Computed values

1. cubic Sr3Ga2V3O12 [Ia-3d], neutral Ga vacancy, Ga-rich conditions: r²SCAN formation energy 0.73 eV
2. orthorhombic NaCa4SiS4 [Pban], neutral S vacancy, S-rich conditions: r²SCAN formation energy 5.12 eV